DFT results

According to r2SCAN+U+rVV10, MnSnGeCl₆ (P-31c) has an n-type DOS effective mass of 4.6 m_e, an effective density of states in the conduction band at 300 K of 2.5e+20 per cm³, a splitting between the lowest CB and the next like-spin CB of 0.00 eV, a hole effective mass m_p* of 0.75 m_e, a valence band DOS mass of 0.72 m_e and a valence band effective density of states N_v at 300 K of 1.5e+19 per cm³.